First-principles data

FeSi<sub>2</sub>Ti<sub>2</sub> (C2/m, monoclinic)
functional: GGA-PBEsol
formation enthalpy: -0.80 eV per atom

BaMgO<sub>2</sub> (Pnma, orthorhombic), (001) surface, 12.0 Å thin film
functional: GGA-PBEsol
surface formation energy: 0.85 J/m^2

Al<sub>8</sub>Fe<sub>4</sub>La (I4/mmm, tetragonal), neutral missing iron atom (VFe), 26 atoms/cell
functional: r2SCAN meta-GGA
density of electronic states g(E) within roughly 0.4 eV on either side of the Fermi level: 0.496 states/eV per atom
spin polarisation near the Fermi level: -36.82 %
net spin magnetic moment per cell: 14.05 μB
highest spin magnetic moment among all atomic sites: 2.409 μB

Sc<sub>4</sub>Pd<sub>2</sub>AgIn (R-3m)
functional: SevenNet-l3i5 (machine-learned potential)
remark: without LO-TO splitting
highest phonon wavenumber at q = 0 (without LO–TO splitting): 216 cm^-1